First-principles data

cubic La6Mg23 in Fm-3m by r2SCAN => ε2^inter(0.5 eV) 76, ε2^inter(0.75 eV) 77, ε2^inter(1 eV) 51, ε2^inter(1.25 eV) 46, ε2^inter(1.5 eV) 37, ε2^inter(2 eV) 17
orthorhombic C5H9ErN2O8 in C2221 by r2SCAN+rVV10 => zz component of the N electric-field-gradient tensor in its principal axis system -5.00 ×10²¹ V/m², ηQ(N) 0.49, modulus of the nitrogen nuclear quadrupole coupling e²Qq/h 2.47 MHz, highest pure quadrupole resonance frequency of nitrogen 2.16 MHz
orthorhombic NaNd2CuS4 in Cmcm by HSE06 (remark: 4f levels left out) => calculated minimum direct band gap 1.89 eV
trigonal TlAgCeBr6 in P-31c by r2SCAN+rVV10 => occupation n_6s per Tl atom 1.9, Tl 6s-band center vs. VBM (occupied states) -3.69 eV, occupation n_6p per Tl atom 0.8, occupation n_4d per Ag atom 9.9, Ag 4d-band center vs. VBM (occupied states) -2.26 eV, occupation n_5d per Ce atom 2.0
orthorhombic Ti6CoRh5 in Cmmm by r2SCAN => maximum sphere-projected spin moment 1.63 μ_B
tetragonal Zn2In2Sn in P4/mbm by r2SCAN => ε1 at 633 nm -42, Im(ε) at 633 nm 19
orthorhombic Mn2AlSi in Pmmm by r2SCAN => elastic shear modulus 84.3 GPa, modulus of elasticity 203 GPa, Poisson's ratio (μ) 0.21, crystal density 5.28 g/cm³, B 114 GPa, universal anisotropic index 0.65
tetragonal FeNiAl2 in P4/mmm by r2SCAN => nearest-neighbour bond length d(Fe–Al) 2.49 Å, nearest-neighbour bond length d(Ni–Al) 2.49 Å
Ca2AgRh3O8 in R3m by r2SCAN => incompressibility 140 GPa
orthorhombic Li4PdCd in Cmcm by r2SCAN => palladium 4d density of states at the Fermi energy per eV per palladium atom 0.15, cadmium 4d density of states at the Fermi energy per eV per cadmium atom 0.008
orthorhombic MoRuSi in Pnma by r2SCAN => volume-normalised absorption cross-section of a small spherical particle in water over 400–700 nm 11 μm²/μm³, volume-normalised absorption cross-section of a small spherical particle in water over 700–1350 nm 3.5 μm²/μm³
tetragonal MgRu2P2 in I4/mmm by r2SCAN => incompressibility 173 GPa
trigonal YMgPt2Zn2 in P-3m1 by r2SCAN => spectral extent of optical hyperbolicity 0.00 eV, mean imaginary part of the interband dielectric function from 800 to 2500 nm 35
tetragonal LuRu4B4 in I41/acd by r2SCAN => reflectivity at 450 nm 53 %, reflectivity at 550 nm 56 %, reflectivity at 633 nm 56 %, reflectivity at 650 nm 56 %
triclinic C8H7CoN3O2S2 in P-1 by r2SCAN+rVV10 => mean Bader effective charge QB of Co 1.34 e, mean Bader effective charge QB of C 0.39 e, mean Bader effective charge QB of O -0.94 e, mean Bader effective charge QB of N -1.20 e, mean Bader effective charge QB of H 0.10 e, mean Bader effective charge QB of S 0.15 e
Na3Ag3CdBr8 in R-3m by r2SCAN+rVV10 => zz component of the Na electric-field-gradient tensor in its principal axis system -0.077 ×10²¹ V/m², ηQ(Na) 0.67, modulus of the sodium nuclear quadrupole coupling e²Qq/h 0.192 MHz, highest pure quadrupole resonance frequency of sodium 0.103 MHz, zz component of the Ag electric-field-gradient tensor in its principal axis system 0.51 ×10²¹ V/m², ηQ(Ag) 0.46